Simulation summary

BaAg2P2 (I4/mmm)
functional: MACE-MPA-0 (machine-learned potential)
C44: 38.22 GPa
Voigt-Reuss-Hill Poisson ratio ν_VRH: 0.272
polycrystalline longitudinal elastic wave velocity v_l: 4.205 km/s
transverse sound velocity v_t of the polycrystalline aggregate: 2.354 km/s
Debye temperature Θ_D from the average sound velocity: 281.8 K

vanadium ruthenium silicide VRuSi (I4mm, #107)
functional: PET-OMat-S (machine-learned potential)
C44: 88.83 GPa
Voigt-Reuss-Hill Poisson ratio ν_VRH: 0.322
polycrystalline longitudinal elastic wave velocity v_l: 6.477 km/s
transverse sound velocity v_t of the polycrystalline aggregate: 3.316 km/s
Debye temperature Θ_D from the average sound velocity: 471.2 K

intermetallic HfTiMoPd (F-43m, #216)
functional: DFT (PBEsol)
C44: 71.56 GPa
direction-averaged Drude plasma frequency: 3.471 eV
product of resistivity and electron mean free path, averaged over directions: 18.04 10⁻¹⁶ Ω m²
Voigt-Reuss-Hill Poisson ratio ν_VRH: 0.314
polycrystalline longitudinal elastic wave velocity v_l: 5.087 km/s
transverse sound velocity v_t of the polycrystalline aggregate: 2.648 km/s

CaB2SiO6 (R-3, #148)
functional: MACE-MPA-0 (machine-learned potential)
C44: 47.26 GPa
Voigt-Reuss-Hill Poisson ratio ν_VRH: 0.268
polycrystalline longitudinal elastic wave velocity v_l: 8.771 km/s
transverse sound velocity v_t of the polycrystalline aggregate: 4.936 km/s
Debye temperature Θ_D from the average sound velocity: 766.9 K

Nb4InB2P (P-6m2, #187)
functional: MACE-MPA-0 (machine-learned potential)
C44: 116.0 GPa
Voigt-Reuss-Hill Poisson ratio ν_VRH: 0.263
polycrystalline longitudinal elastic wave velocity v_l: 6.476 km/s
transverse sound velocity v_t of the polycrystalline aggregate: 3.672 km/s
Debye temperature Θ_D from the average sound velocity: 490.4 K

intermetallic CaLaAgCu (F-43m, #216)
functional: r2SCAN meta-GGA
C44: 22.90 GPa
Voigt-Reuss-Hill Poisson ratio ν_VRH: 0.318
polycrystalline longitudinal elastic wave velocity v_l: 3.712 km/s
transverse sound velocity v_t of the polycrystalline aggregate: 1.918 km/s
Debye temperature Θ_D from the average sound velocity: 219.1 K

intermetallic NiCuSn (I4/mmm, #139)
functional: PET-OMAD-S (machine-learned potential)
C44: 62.35 GPa
Voigt-Reuss-Hill Poisson ratio ν_VRH: 0.338
polycrystalline longitudinal elastic wave velocity v_l: 4.554 km/s
transverse sound velocity v_t of the polycrystalline aggregate: 2.254 km/s
Debye temperature Θ_D from the average sound velocity: 309.7 K

TiSi6C7 (R3m)
functional: PET-OMAD-S (machine-learned potential)
C44: 73.73 GPa
Voigt-Reuss-Hill Poisson ratio ν_VRH: 0.249